First-principles data

DFT (r2SCAN) run on SnIrO₄ (Cmmm) finished: G = 91 GPa, E = 242 GPa
r2SCAN+rVV10 run on HgBiAs (112̄0) (P3m1) finished: electron work function = 4.22 eV